At the PBE level, CoNi3Si4 (Pm) (+1% uniaxial strain along [010]) shows a maximum first-shell Co–neighbour separation r_max of 2.356 Å and an average lateral strain of -0.450 %.
According to PBEsol, Co1 Ge1 Pt5 Si2 (#6) (under biaxial strain of +1% in the (001) plane) has a maximum first-shell Co–neighbour separation r_max of 2.383 Å and an out-of-plane strain normal to (001) of -1.205 %.